compound	space group	case	theory	remark	binding energy (positive for attraction) [eV]
Cu	Fm-3m	H-O pair (interstitial H and interstitial O), 108-site supercell, 5.08 Å apart, sharing no host neighbours, H beside 6 Cu, O beside 6 Cu	RPBE on rescaled r²SCAN geometries	not checked against measurements	0.001